{"formula": "Ir_2 cluster on monolayer MoS2", "case": "lowest flat-lying form", "xc": "r²SCAN+rVV10", "shortest Ir-Ir distance within the cluster [Å]": 2.62, "shortest distance to a surface S atom [Å]": 2.17, "net Bader charge on the cluster [e]": 0.23, "net Hirshfeld spin moment on the cluster [μB]": 0.0, "adhesion energy against the free cluster frozen in this shape (positive if bound) [eV]": 4.49}
{"formula": "6-atom Ir cluster on bare Ti-terminated TiN(111)", "case": "lowest heaped or upright form", "xc": "GGA-PBEsol", "remark": "the slab's magnetism may be an artefact", "shortest Ir-Ir distance within the cluster [Å]": 2.50, "shortest distance to a surface Ti atom [Å]": 2.31, "net Bader charge on the cluster [e]": -4.64, "net Hirshfeld spin moment on the cluster [μB]": 0.0, "adhesion energy against the free cluster frozen in this shape (positive if bound) [eV]": 25.07}
{"formula": "a 5-atom Ir cluster on α-cristobalite SiO2(101) with 4.9 NH2 per nm²", "case": "lowest flat-lying form", "xc": "r²SCAN+rVV10", "remark": "may include a change of the surface itself; the surface is metastable, as it has a lower form", "shortest Ir-Ir distance within the cluster [Å]": 2.28, "shortest distance to a surface N atom [Å]": 2.09, "net Bader charge on the cluster [e]": -0.34, "net Hirshfeld spin moment on the cluster [μB]": 2.9, "adhesion energy against the free cluster frozen in this shape (positive if bound) [eV]": 3.85}